Simulation summary

r2SCAN+SOC run on YCoSi (space group P4/nmm) finished: N(E) within ~0.2 eV of EF = 0.574 states/eV per atom, maximum site-projected spin moment = 0.158 μB, largest orbital moment magnitude on any atom = 0.003 μB